According to r2SCAN + T-matrix, the point defect Ir_Si in diamond cubic silicon (net charge -1 e) (remark: not checked against measurements; rough, as its electronic state depends on the k-points) has a lowest phonon resonance frequency (sharp or broad resonance) in the scattering phase shifts of 1.5 THz.
According to PBEsol (partly with r2SCAN force constants) + T-matrix, the point defect As_Mg in periclase (magnesium oxide) (neutral charge state with 1 unpaired electron) (remark: not checked against measurements; leaves out scattering by the defect's spin or reorientation) has a lowest phonon resonance frequency (sharp or broad resonance) in the scattering phase shifts of 3.4 THz.
At the r2SCAN + T-matrix level, the point defect Li_Sn in tetragonal rutile tin dioxide (net charge -3 e) (remark: not checked against measurements; the defect's scattering is probably a little low; a charged defect's resonance can depend on the cell's size) shows a lowest phonon resonance frequency (sharp or broad resonance) in the scattering phase shifts of 3.0 THz.
At the r2SCAN + T-matrix level, P on O's site in bixbyite In2O3 in Ia-3 (charge +3, P relaxed off the site, like an interstitial beside a vacancy) (remark: not checked against measurements; the defect's scattering is probably a little low; a charged defect's resonance can depend on the cell's size) shows a lowest phonon resonance frequency (sharp or broad resonance) in the scattering phase shifts of 1.8 THz.